rhombohedral Bi2SSeTe (R3m), two-dimensional (2D) nanosheet, 1 monolayer / DFT-LDA (remark: doubtful) / E_vac − E_CBM 4.75 eV
(11-20)-oriented rhombohedral cadmium indium aluminum oxide CdInAlO4 surface (R3m), 6.7-Å-thick slab / HSE / E_vac − E_CBM 4.40 eV
(110)-oriented rock salt cadmium selenide surface, 8.0-Å-thick slab / GGA-PBE / E_vac − E_CBM 4.95 eV [experimental value: CdSe (wurtzite, P63mc): electron affinity = 4.95 eV (300 K)]
monoclinic Bi2Sb2Se3Te3 (Pm), two-dimensional (2D) nanosheet, layer count 2 / r2SCAN+D4 (remark: doubtful) / E_vac − E_CBM 4.91 eV
Sn3SSe5 (P31m), sheet, 1 layer / rev-vdW-DF2 (remark: doubtful) / E_vac − E_CBM 5.50 eV
AgPAsI (Pmm2), (110) surface, 11.0 Å film / r²SCAN (remark: doubtful: the cells may differ in a second way, such as a distortion that only some of them made, so their differences needn't come from the stated change) / E_vac − E_CBM 4.89 eV
3R-tungsten disulphide, two-dimensional (2D) nanosheet, 1 monolayer / r2SCAN+D3(BJ) / E_vac − E_CBM 3.93 eV
(110)-oriented vacancy-ordered double perovskite cesium hexabromoplatinate surface, 3.8-Å-thick slab / HSE06@PBE / E_vac − E_CBM 4.14 eV
(110)-oriented zinc blende Si0.5Ge0.5 surface, 9.9 Å film with H-terminated surfaces / PW91 / E_vac − E_CBM 3.37 eV
WSSe (P-3m1), sheet, 3 layers / r2SCAN+rVV10 (remark: doubtful) / E_vac − E_CBM 4.36 eV
(10-10)-oriented hexagonal silver rhodium oxide AgRhO2 surface (P63/mmc), 7.9-Å-thick slab / GGA-PBEsol / E_vac − E_CBM 4.60 eV
(11-20)-oriented trigonal Ge3Si2Sn surface (P3m1), 6.1 Å film with H-terminated surfaces / WC / E_vac − E_CBM 3.13 eV